First-principles data

KNa4I4Cl (space group I4/m) was studied in r²SCAN+rVV10, where its static dielectric constant equals 7.5.

Within r²SCAN, silver subfluoride (Ag₂F) is found to have a magnetic moment of 0.00 μB per atom.